{"compound": "BiTeSe3", "space_group": "P2_1/m, #11", "method": "DFT-HSE06", "calculated band gap [eV]": 0.00}
{"compound": "CrRuP", "space_group": "Pnma, #62", "method": "DFT-r2SCAN", "volume per atom [Å3/atom]": 13.3}